{"compound": "CdHgZn2S4", "space_group": "R3m", "system": "uniaxial [11-20] strain of -3%", "method": "r²SCAN+D3(BJ)", "mean atomic volume [Å^3/atom]": 22}
{"compound": "Ca2SiAl", "space_group": "Cmcm", "method": "DFT-HSE06", "calculated energy gap [eV]": 0.0}
{"compound": "Au2Pb2BiSb", "space_group": "P-4m2", "method": "AM05", "mean atomic volume [Å^3/atom]": 27}
{"compound": "KLiMgSe2", "space_group": "I-4m2", "method": "PET-OMAD-S (machine-learned potential)", "remark": "without LO-TO splitting", "ω_max(Γ) [cm^-1]": 378}